Simulation summary

## TiBe₂ [P6/mmm]
HISS results
theoretical bandgap energy: 0.00 eV
measured: TiBe2 (Fd-3m): band gap = 0 eV (a metal, no gap)

## MgTe [R3̄m]
r2SCAN+D3(BJ) results
theoretical bandgap energy: 2.51 eV
measured: MgTe (phase not stated): band gap = 3.49 eV